trigonal GdSiBO5 (P31, #144) by r2SCAN => mean Bader charge (Gd) 2.29 e, mean Bader charge (Si) 3.31 e, mean Bader charge (B) 2.44 e, mean Bader charge (O) -1.61 e
rhombohedral LiPF6 (lithium hexafluorophosphate) (R-3, #148) by r2SCAN => mean Bader charge (Li) 0.94 e, mean Bader charge (P) 4.01 e, mean Bader charge (F) -0.82 e
monoclinic C36H38N4O2 (C2, #5) by r2SCAN+rVV10 => mean Bader charge (C) 0.15 e, mean Bader charge (H) 0.06 e, mean Bader charge (O) -1.12 e, mean Bader charge (N) -1.31 e
Y6IrTe2 (P-62m) by r2SCAN+rVV10 => mean Bader charge (Y) 1.17 e, mean Bader charge (Ir) -3.28 e, mean Bader charge (Te) -1.86 e